DFT results

With PBEsol, we obtain for RuAl2 (space group I4/mmm, no. 139) ([110] axis strained uniaxially by -1%) a reflectance (589 nm) of 44.54 %, an optical constant n at 589 nm of 4.832, an extinction coefficient κ (λ = 589 nm) of 0.915, an optical constant n at 193 nm of 2.227 and an extinction coefficient κ (λ = 193 nm) of 2.904.
Calculations on Cd4Ga6O12S (space group I-43m, no. 217) with PBEsol yield a reflectance (589 nm) of 15.18 %, an optical constant n at 589 nm of 2.271, an extinction coefficient κ (λ = 589 nm) of 0.102, an optical constant n at 193 nm of 1.927 and an extinction coefficient κ (λ = 193 nm) of 0.684.
With PBEsol, we obtain for NiAs-type ScTe (space group P63/mmc) a reflectance (589 nm) of 28.95 %, an optical constant n at 589 nm of 2.248, an extinction coefficient κ (λ = 589 nm) of 1.451, an optical constant n at 193 nm of 1.742 and an extinction coefficient κ (λ = 193 nm) of 2.277.
With HSE06+BSE, we obtain for YLuH2O2S2 (space group Pm) (+2.4% biaxial strain in the (001) plane) a reflectance (589 nm) of 15.71 % and an optical constant n at 589 nm of 2.313.
Calculations on TiCoSi (space group Pnma) (+2% uniaxial strain along [100]) with r²SCAN yield a reflectance (589 nm) of 55.26 %, an optical constant n at 589 nm of 3.732, an optical constant n at 193 nm of 1.716 and an extinction coefficient κ (λ = 193 nm) of 1.872.
With PBEsol, we obtain for Ca2RhZnO6 (space group C2/m, no. 12) (pressurized to 10 GPa) a reflectance (589 nm) of 18.62 %, an optical constant n at 589 nm of 1.661, an extinction coefficient κ (λ = 589 nm) of 1.041, an optical constant n at 193 nm of 1.621 and an extinction coefficient κ (λ = 193 nm) of 0.694.
Calculations on MgAl2PbO6 (space group P-3m1, no. 164) with LAK yield a reflectance (589 nm) of 7.291 %, an optical constant n at 589 nm of 1.717, an extinction coefficient κ (λ = 589 nm) of 0.163, an optical constant n at 193 nm of 1.935 and an extinction coefficient κ (λ = 193 nm) of 0.504.
Calculations on AlB2As3 (space group P63mc, no. 186) with PBEsol yield a reflectance (589 nm) of 34.08 %, an optical constant n at 589 nm of 3.792, an extinction coefficient κ (λ = 589 nm) of 0.213, an optical constant n at 193 nm of 1.550 and an extinction coefficient κ (λ = 193 nm) of 3.032.
Calculations on Ba3SnO4 (space group Amm2, no. 38) with HSE06+BSE yield a reflectance (589 nm) of 18.34 % and an optical constant n at 589 nm of 2.498.
With TASK, we obtain for V2MoPb (space group Ama2, no. 40) a reflectance (589 nm) of 61.20 %, an optical constant n at 589 nm of 3.909, an extinction coefficient κ (λ = 589 nm) of 4.025, an optical constant n at 193 nm of 1.802 and an extinction coefficient κ (λ = 193 nm) of 2.152.
Calculations on NbRu2Ni3Al4 (space group P4mm, no. 99) with r²SCAN yield a reflectance (589 nm) of 47.53 %, an optical constant n at 589 nm of 3.037, an extinction coefficient κ (λ = 589 nm) of 2.618, an optical constant n at 193 nm of 1.697 and an extinction coefficient κ (λ = 193 nm) of 2.252.
With PBEsol, we obtain for cadmium germanium diphosphide (space group P-4m2, no. 115) (in the CdSnP2 lattice) a reflectance (589 nm) of 30.96 %, an optical constant n at 589 nm of 3.334, an extinction coefficient κ (λ = 589 nm) of 0.730, an optical constant n at 193 nm of 1.073 and an extinction coefficient κ (λ = 193 nm) of 2.365. As measured, unstrained CdGeP2 (chalcopyrite, I-42d) has a refractive index of 3.15 (at 10600 nm).
Calculations on Ag2Ni (space group P-3m1, no. 164) (in the Pt2Ni lattice) with PBEsol yield a reflectance (589 nm) of 63.78 %, an optical constant n at 589 nm of 2.224, an extinction coefficient κ (λ = 589 nm) of 3.764, an optical constant n at 193 nm of 1.247 and an extinction coefficient κ (λ = 193 nm) of 1.448.
Calculations on Mo2Cu3 (space group P4/nmm, no. 129) with LDA (remark: doubtful) yield a reflectance (589 nm) of 56.71 %, an optical constant n at 589 nm of 2.929, an extinction coefficient κ (λ = 589 nm) of 3.410 and an extinction coefficient κ (λ = 193 nm) of 2.294.
With PBEsol, we obtain for L12 PtNi3 a reflectance (589 nm) of 70.87 %, an optical constant n at 589 nm of 2.396, an extinction coefficient κ (λ = 589 nm) of 4.622, an optical constant n at 193 nm of 1.396 and an extinction coefficient κ (λ = 193 nm) of 1.725.
With r²SCAN, we obtain for niobium monoarsenide (space group Pnma, no. 62) a reflectance (589 nm) of 48.61 %, an optical constant n at 589 nm of 3.666, an optical constant n at 193 nm of 2.164 and an extinction coefficient κ (λ = 193 nm) of 2.618.
With MS-PBEl, we obtain for Ti2Cu3 (space group P4/nmm, no. 129) (remark: doubtful) a reflectance (589 nm) of 53.89 %, an optical constant n at 589 nm of 3.679 and an extinction coefficient κ (λ = 589 nm) of 3.166.
With r2SCAN+D3(BJ), we obtain for TiAsS4 (space group P2/m, no. 10) a reflectance (589 nm) of 27.54 %, an optical constant n at 589 nm of 2.574, an extinction coefficient κ (λ = 589 nm) of 1.198, an optical constant n at 193 nm of 1.619 and an extinction coefficient κ (λ = 193 nm) of 2.771.
With r²SCAN, we obtain for HfRhIn5 (space group P4/mmm, no. 123) a reflectance (589 nm) of 53.96 %, an optical constant n at 589 nm of 3.322, an extinction coefficient κ (λ = 589 nm) of 3.191, an optical constant n at 193 nm of 0.982 and an extinction coefficient κ (λ = 193 nm) of 2.450.
Calculations on TiAsTe4 (space group P2/m, no. 10) with BEEF-vdW yield a reflectance (589 nm) of 39.24 %, an optical constant n at 589 nm of 3.341, an extinction coefficient κ (λ = 589 nm) of 1.775, an optical constant n at 193 nm of 1.511 and an extinction coefficient κ (λ = 193 nm) of 1.030.
With r2SCAN+D3(BJ), we obtain for W2MoS2Se2Te2 (space group P3m1, no. 156) (+3% biaxial (0001) strain at constant perpendicular cell length) a reflectance (589 nm) of 37.02 %, an optical constant n at 589 nm of 3.858, an extinction coefficient κ (λ = 589 nm) of 0.950, an optical constant n at 193 nm of 1.722 and an extinction coefficient κ (λ = 193 nm) of 1.891.
With LDA, we obtain for Ti2VMoS8 (space group Pmm2) a reflectance (589 nm) of 35.76 %, an optical constant n at 589 nm of 3.559, an optical constant n at 193 nm of 1.239 and an extinction coefficient κ (λ = 193 nm) of 1.723.
With PBEsol, we obtain for titanium(IV) selenide (space group Pbcn, no. 60) a reflectance (589 nm) of 49.77 %, an optical constant n at 589 nm of 2.853, an extinction coefficient κ (λ = 589 nm) of 2.806, an optical constant n at 193 nm of 1.197 and an extinction coefficient κ (λ = 193 nm) of 1.350. As measured, TiSe2 (P-3m1) has a refractive index of 5.92.
Calculations on Ca2In3MnS8 (space group R-3m, no. 166) with r²SCAN yield a reflectance (589 nm) of 18.56 %, an optical constant n at 589 nm of 2.492, an extinction coefficient κ (λ = 589 nm) of 0.212, an optical constant n at 193 nm of 2.021 and an extinction coefficient κ (λ = 193 nm) of 1.709.
With r²SCAN, we obtain for InSb (space group Cmcm) (at 1 GPa) a reflectance (589 nm) of 69.34 %, an optical constant n at 589 nm of 3.640, an extinction coefficient κ (λ = 589 nm) of 5.096, an optical constant n at 193 nm of 0.776 and an extinction coefficient κ (λ = 193 nm) of 2.135. In experiments on InSb (F-43m) at ambient pressure, the refractive index is 3.95 (at 10600 nm).
With PBEsol, we obtain for AgCuCl6 (space group R-3, no. 148) (pressurized to 4.5 GPa) a reflectance (589 nm) of 55.56 %, an optical constant n at 589 nm of 1.293, an extinction coefficient κ (λ = 589 nm) of 2.526, an optical constant n at 193 nm of 2.056 and an extinction coefficient κ (λ = 193 nm) of 0.335.
Calculations on Ca2IrO4 (space group I4/mmm, no. 139) with r²SCAN yield a reflectance (589 nm) of 10.78 %, an optical constant n at 589 nm of 1.958, an extinction coefficient κ (λ = 589 nm) of 0.167, an optical constant n at 193 nm of 2.767 and an extinction coefficient κ (λ = 193 nm) of 1.041.
With r²SCAN, we obtain for BaCo2Cl6 (space group P-31m, no. 162) a reflectance (589 nm) of 11.17 %, an optical constant n at 589 nm of 2.002, an extinction coefficient κ (λ = 589 nm) of 0.052, an optical constant n at 193 nm of 2.136 and an extinction coefficient κ (λ = 193 nm) of 0.307.
With MS-PBEl, we obtain for PtSbS (space group P213, no. 198) (pressurized to 2 GPa) a reflectance (589 nm) of 39.64 %, an optical constant n at 589 nm of 3.549, an extinction coefficient κ (λ = 589 nm) of 1.681, an optical constant n at 193 nm of 1.874 and an extinction coefficient κ (λ = 193 nm) of 2.152.
With r²SCAN, we obtain for V5Ru4Pt (space group P4/mmm, no. 123) (in the V5Ru4Co lattice) a reflectance (589 nm) of 58.14 %, an optical constant n at 589 nm of 3.833, an extinction coefficient κ (λ = 589 nm) of 3.643, an optical constant n at 193 nm of 1.026 and an extinction coefficient κ (λ = 193 nm) of 2.873.
With r2SCAN+D3(BJ), we obtain for TiSe5 (space group Cmcm) (+1.2% biaxial strain in the (010) plane) a reflectance (589 nm) of 47.21 %, an optical constant n at 589 nm of 2.489, an extinction coefficient κ (λ = 589 nm) of 2.586, an optical constant n at 193 nm of 1.081 and an extinction coefficient κ (λ = 193 nm) of 1.451.
With PBEsol, we obtain for Na2Li2TiS2O2 (space group C2/m, no. 12) (pressurized to 12 GPa) a reflectance (589 nm) of 24.43 %, an optical constant n at 589 nm of 2.711, an extinction coefficient κ (λ = 589 nm) of 0.761, an optical constant n at 193 nm of 2.136 and an extinction coefficient κ (λ = 193 nm) of 1.380.